- α-cristobalite SiO$_{2}$(101) with 4.9 F per nm² and adsorbed C$_{2}$H$_{6}$, intact molecule, surface coverage 0.61 nm^-2: HSE06-D3//r²SCAN+rVV10 (remark: not checked against measurements) adsorption energy (negative if bound) -0.24 eV
- Al(dmap)I2 adsorbed on Al-terminated NiAl(100), dmap: 1-dimethylamino-2-propoxide: RPBE//rev-vdW-DF2 (remark: the same calculation in rev-vdW-DF2 missed its lab check; some starts fell apart, so it may be short-lived) adsorption energy (negative if bound) -1.19 eV, formation energy (against Al(s), CH4(g), H2O(g), NH3(g), HI(g) and H2(g)) 1.18 eV
- CH$_{4}$ on O-precovered Pt(111) (quarter monolayer, fcc hollows, 2×2 periodicity), intact molecule, surface coverage 0.94 nm^-2: r²SCAN+rVV10 (remark: not checked against measurements) adsorption energy (negative if bound) -0.26 eV
- NH$_{3}$ adsorbate on Al/Cu-terminated θ-phase CuAl$_{2}$(101): optB88-vdW//rev-vdW-DF2 (remark: the same calculation in rev-vdW-DF2 missed its lab check) adsorption energy (negative if bound) -0.84 eV